First-principles data

PBEsol gives TiZr2N3 (space group P-3m1, no. 164) a density of 6.858 g/cm³, a mean distance to the nearest neighbour of 2.208 Å, a lattice constant a of 3.149 Å, a lattice constant c of 7.680 Å and a mean distance from the Ti site to its 6 nearest neighbours of 2.161 Å.

PBEsol predicts that Pd3Ir2NiSi3 (space group Pm, no. 6) has a density of 11.65 g/cm³, a mean distance to the nearest neighbour of 2.364 Å, a lattice constant a of 6.153 Å, a lattice constant b of 3.640 Å, a lattice constant c of 6.183 Å and a β of the conventional cell of 119.4 °.

PBEsol gives Cd2As2O7 (space group Fd-3m, no. 227) a density of 6.781 g/cm³, a mean distance to the nearest neighbour of 1.943 Å, a lattice constant a of 9.842 Å and a mean distance from the As site to its 6 nearest neighbours of 1.873 Å.

PBEsol predicts that KYCrO3 (space group Imm2, no. 44) (remark: not the ground state) has a density of 4.797 g/cm³, a mean distance to the nearest neighbour of 2.066 Å, a lattice constant a of 3.392 Å, a lattice constant b of 3.813 Å, a lattice constant c of 12.21 Å and a mean distance from the Cr site to its 4 nearest neighbours of 1.948 Å.

PBEsol gives Li6AsO5Cl (space group F-43m, no. 216) (+2.25% biaxial strain parallel to (001)) a density of 2.548 g/cm³, a mean distance to the nearest neighbour of 1.938 Å, a shortest distance from Li to its first shell of neighbours of 1.950 Å, a longest distance from Li to its first shell of neighbours of 1.985 Å and a strain normal to the (001) plane of -2.051 %.

PBEsol predicts that CuNi2O4 (space group Fd-3m, no. 227) has a density of 6.167 g/cm³, a mean distance to the nearest neighbour of 1.921 Å, a lattice constant a of 8.081 Å and a mean distance from the Ni site to its 6 nearest neighbours of 1.918 Å.

PBE predicts that InAlAsP (space group Pmm2) has a density of 4.141 g/cm³, a mean distance to the nearest neighbour of 2.476 Å, a lattice constant a of 4.106 Å, a lattice constant b of 4.136 Å, a lattice constant c of 5.848 Å and a mean distance from the Al site to its 4 nearest neighbours of 2.453 Å.

PBE gives Ga3P2As (space group P3m1, no. 156) a density of 4.400 g/cm³, a mean distance to the nearest neighbour of 2.398 Å, a lattice constant a of 3.949 Å, a lattice constant c of 9.673 Å and a mean distance from the Ga site to its 4 nearest neighbours of 2.418 Å.